Compound; Space group; System; Functional; Remark; Result
gaseous IrCp(PF3); -; name: (cyclopentadienyl)(trifluorophosphine)iridium; G0W0@ωB97X-D3(BJ)//ωB97X-D3(BJ); "not checked against measurements; a ground state's spin is unsure"; "E_B of occupied level 13 (numbered from the HOMO, degenerate levels grouped) 13.2 eV; E_B of occupied level 14 (numbered from the HOMO, degenerate levels grouped) 13.7 eV; E_B of occupied level 15 (numbered from the HOMO, degenerate levels grouped) 14.5 eV; E_B of occupied level 16 (numbered from the HOMO, degenerate levels grouped) 14.7 eV; E_B of occupied level 17 (numbered from the HOMO, degenerate levels grouped) 14.8 eV; E_B of occupied level 18 (numbered from the HOMO, degenerate levels grouped) 15.3 eV"
amorphous In-Zn oxide (In:Zn = 2:1); -; "In atom (bonded to 6 O; 3.85 Å from the defect) at interstitial H (charge -1; as a hydroxyl; nearest metals In at 2.4 Å, In at 2.7 Å, In at 2.7 Å, In at 3.3 Å and In at 3.4 Å)"; HSE06 on r²SCAN geometries; "such values missed their lab check, which had only other elements; a learned potential made the glass; it may ionize in a larger cell; metals trap two of the electrons, and in HSE06 such forms are almost never as stable as charge +1; the sign means little, as η is near 1"; indium-115 quadrupolar coupling C_Q -185 MHz
monoclinic ZrO2; P21/c; C on O's site next to Cl on O's site, in its lowest form at each charge; DD-r²SCAN; "the supercell may bias an open shell's anisotropy; unreliable, as a carrier is only weakly bound; not checked against measurements"; "P_min (q = -2, E_F at VBM), lowest principal value of the elastic dipole tensor P_ij (P > 0 for expansion) 7.0 eV; middle principal elastic dipole moment at charge -2, Fermi level at VBM (sign convention: positive expands the crystal) 18.1 eV; largest eigenvalue of the defect force-dipole tensor at charge -2, with the Fermi level at the valence band edge (positive when the defect expands the lattice) 28.4 eV"
a regular Si-O bond near the interface of nitrided SiO2 on Si(001); -; 0.9 Å into the amorphous SiO2 from interface 1, total charge 0, reaction: among the atoms of Si-O + HF, a step that breaks F-H and forms Si-F and O-H; r²SCAN; "one path at one site in one model; not checked against measurements"; reaction energy, ΔE 1.02 eV
amorphous indium gallium zinc oxide with an atomic ratio of In:Ga:Zn = 10:1:1; -; "In atom (bonded to 5 O; to 6 O without the defect; 2.37 Å from the defect) at an O vacancy (charge +2; the missing O was bonded to 4 In; nearest metals In at 2.2 Å, In at 2.4 Å, In at 2.7 Å, In at 2.8 Å and In at 3.5 Å)"; LAK on r²SCAN geometries; "such values missed their lab check, which had only other elements; a learned potential made the glass; the sign means little, as η is near 1"; indium-115 quadrupolar coupling C_Q 162 MHz
monoclinic (P21/c) ZrO2 with Y on 6.25% of the cation sites and H on 3.12% of the anion sites; -; stress-free, one quasi-random Zr30Y2O62H2 cell; HSE06 on r²SCAN+rVV10 geometries; not checked against measurements; energy referenced to the polar Pca21 structure -57.3 meV per formula unit
outward N diffusion at Al₃Ta(110) (Al-terminated); -; initial state: most stable site 2.15–5 Å deep, final state: most stable subsurface site down to 2.15 Å, moving atom: the most weakly adsorbed of 3 N per cell (4.3 nm⁻²), others remain adsorbed; RPBE + harmonic transition-state theory on rescaled rev-vdW-DF2 geometries and vibrations; not checked against measurements; "log10 k (k in s⁻¹) at 200 °C 6.9; log10 k (k in s⁻¹) at 300 °C 7.9; log10 k (k in s⁻¹) at 400 °C 8.7"
the second intermediate in the aqueous cleavage of the Si-O bond of SiF3-OSn(OH)3 (a cluster model of a silicate of Sn) by HF with H3O⁺; -; "3 further explicit waters, etchant at 1 mol/L, its parts already together, associative path; at this point: adduct"; ωB97M-V/SMD//B3LYP-D4; -; "Si–O(leaving group) Wiberg bond index 0.61; intrinsic atomic orbital partial charge on the central silicon atom 2.07 e; IAO charge on the leaving O -0.86 e"
bare Al(111); -; "band of the Hf-N stretch of N bonded to two C and Hf (mixed with the rock of CH3 bonded to N; 2 modes per cell) at the reacting site after the step Hf(NMe2)4 → Hf(NMe2)3* + NMe2*, 1.1 nm² cell"; rev-vdW-DF2; "such values missed their lab check in r2SCAN+rVV10; the product may have lower forms"; intensity-weighted average harmonic wavenumber 518 1/cm
heavily oxygen-doped 4H-SiC (P6_3mc) with 1.56% carbon-site substitution (7.6×10²⁰ cm⁻³); -; uncharged dopants in a regular array, each on a quasi-cubic site next to 4 silicon atoms, r2SCAN lattice as before doping, mirror-only site symmetry, SOC ignored; TASK on r²SCAN geometries; "not checked against measurements; another form is close in energy, and other methods may prefer it; other states lie between the host-like edges"; theoretical change in E_g with doping (host-like valence edge to host-like conduction edge) 0.075 eV
beta-Ga2O3; C2/m; Sr on Ga's site, charge 0, spin 1/2, on the Ga site with 6 O at a mean 2.00 Å, about C1 symmetry, nucleus: Ga with 4 O at 1.81 to 1.90 Å, 1.9 Å from the atom with the most spin; DD-PBE0 on HSE06 geometries; "a lower, rearranged state exists; the isotropic part lacks core polarization"; "gallium-69 contact hyperfine constant -61.4 MHz; dipolar hyperfine coupling T(⁶⁹Ga) (A∥ = A_iso + 2T) 1.25 MHz"
a-InGaZnO₄ (low density, 4.75 g/cc); -; "O atom (bonded to 1 In, 1 Ga and 1 Zn; 3.00 Å from the defect) at an O vacancy holding two H (charge 0; as two H on metals; the missing O was bonded to 2 In, 1 Ga and 1 Zn; nearest metals In at 2.0 Å, Ga at 2.3 Å, Zn at 2.6 Å, In at 2.6 Å and Zn at 3.5 Å)"; r²SCAN; "such values missed their lab check; a learned potential made the glass; includes a lasting rearrangement of the glass"; "¹⁷O quadrupolar coupling constant C_Q 4.92 MHz; quadrupolar asymmetry parameter η_Q 0.53"
SiO₂ on strained Si₀.₇₅Ge₀.₂₅(001), lattice-matched in-plane to Si; -; Si dangling bond (backed by two Si and one Ge, a centre of the Pb family) near the interface, 0.9 Å into the Si0.75Ge0.25 from interface 1, total charge 0, reaction: Si-H + NH3 → Si-NH2 + H2; HISS + transition-state theory with a kT/h prefactor; "one path at one site in one model; not checked against measurements"; "log₁₀ of the forward reaction rate (s⁻¹) including zero-point energy at 125 °C -5.4; log₁₀ of the forward reaction rate (s⁻¹) including zero-point energy at 400 °C 2.3; decadic logarithm of the ZPVE-corrected rate constant of the reverse reaction in s⁻¹ at 125 °C -5.7; decadic logarithm of the ZPVE-corrected rate constant of the reverse reaction in s⁻¹ at 400 °C 2.1"
bare tetragonal SrTiO3(001), TiO2-ended; -; ordered monolayer of the amine C12H27N (R-NH2 → RNH2*, R = dodecyl); rev-vdW-DF2; this kind of calculation missed its lab check; preferred areal density based on per-molecule energy (3.3 versus 4.95) 3.30 molecules/nm²
isolated Br atom on unsupported graphene with a DV defect; -; at the transition state for permeation; RPBE-D3(0) on r²SCAN+rVV10 geometries; bonds of the sheet break open; total magnetic moment μ_tot (spin contribution) 1 μ_B
Ga vacancy near the interface of SiO₂ on the polar faces of Al₀.₂₅Ga₀.₇₅N; -; 0.8 Å into the Al0.25Ga0.75N from interface 1, the metal face, (0001), of Al0.25Ga0.75N against SiO2, at a site bonded to 3 N + 1 O; HSE; "one site in one model; a metastable level; includes a wider rearrangement of the stack; this method missed its lab check; includes rebonding"; "E_T,vert(0→+1) − E_V(Al₀.₂₅Ga₀.₇₅N) 0.20 eV; E(q = +1, geometry of q = 0) − E(q = +1, relaxed geometry) 2.06 eV; configuration coordinate displacement ΔQ for the +1/0 transition 26.3 amu^½ Å"
Mo (bcc) sigma-5 (210)[001] symmetric tilt boundary containing Fe; -; A = 0.89 nm² per solute; r²SCAN; not checked against measurements; E_seg^FS (substitutional site in bulk Mo → most stable site on either fracture surface, negative = bound) -1.05 eV
gaseous CoCp(py); -; name: (cyclopentadienyl)(pyridine)cobalt; G0W0@ωB97X-D3(BJ)//ωB97X-D3(BJ); not checked against measurements; "E_B of occupied level 25 (numbered from the HOMO, degenerate levels grouped) 16.9 eV; E_B of occupied level 26 (numbered from the HOMO, degenerate levels grouped) 18.5 eV; E_B of occupied level 27 (numbered from the HOMO, degenerate levels grouped) 21.2 eV; E_B of occupied level 28 (numbered from the HOMO, degenerate levels grouped) 21.3 eV; E_B of occupied level 29 (numbered from the HOMO, degenerate levels grouped) 24.9 eV; E_B of occupied level 30 (numbered from the HOMO, degenerate levels grouped) 25.8 eV"
H₂ adsorbate on Al-terminated RuAl(100) bearing 5.6 Cl atoms nm⁻²; -; surface cell area 1.07 nm²; rev-vdW-DF2; the search may have missed a lower arrangement of the layer; H–H bond distance in the adsorbate 0.77 angstrom
gaseous MnO3Cl; -; name: chlorotrioxomanganese; G0W0@ωB97X-D3(BJ)//ωB97X-D3(BJ); not checked against measurements; "E_B of occupied level 1 (numbered from the HOMO, degenerate levels grouped) 12.2 eV; E_B of occupied level 2 (numbered from the HOMO, degenerate levels grouped) 12.6 eV; E_B of occupied level 3 (numbered from the HOMO, degenerate levels grouped) 13.8 eV; E_B of occupied level 4 (numbered from the HOMO, degenerate levels grouped) 14.3 eV; E_B of occupied level 5 (numbered from the HOMO, degenerate levels grouped) 16.1 eV; E_B of occupied level 6 (numbered from the HOMO, degenerate levels grouped) 16.2 eV"
reaction AlH2(EtCp)* → AlH2* + (EtCp)* on Al-terminated Ni2Al3(10-11); -; -; rev-vdW-DF2; "this method missed its lab check; an adsorbate's ring lies on the surface, and has nearly left its metal"; barrier height from the adsorbed reactant to the transition state 0.49 eV
adsorbate-free β-Si₃N₄(0001); -; C atom (bonded to F and 2 C, and to N of the surface) of intact adsorbed hexafluorobutadiene, adsorbate coverage of 0.67 per nm²; r²SCAN ΔSCF on r²SCAN+rVV10 geometries; "not checked against measurements; the surface is metastable, as it has a lower form; at best metastable, as a reacted form is lower"; "C 1s XPS binding-energy shift vs. the C with 2 C and F neighbors in gas-phase C₄F₆ 0.69 eV; initial-state part of the C 1s shift (relative to C bonded to 2 C and F in gaseous C4F6) 2.18 eV; final-state (screening) part of the C 1s shift (relative to C bonded to 2 C and F in gaseous C4F6) -1.49 eV"
the reaction ScCp3* + H* → ScCp2* + CpH* on Sc/Si-terminated ScSi(010) (axes c < a < b); -; -; RPBE//rev-vdW-DF2; "this method puts whole depositions too far uphill; an adsorbate's ring lies on the surface, and has nearly left its metal"; ΔE_rxn (species adsorbed separately) 0.08 eV
CO₂* → CO* + O* on Ru(101̄5) precovered with 8.9 O/nm²; -; surface cell area 1.35 nm²; harmonic transition-state theory on RPBE//rev-vdW-DF2; "the layer rearranges into a higher form than its reference, and a lower one may exist; the barrier may be too high, as the path starts above the reactants' lowest state; the search may have missed a lower arrangement of the layer"; 300 °C reverse rate constant per site at unit coverages, log10(k/s⁻¹) 5.7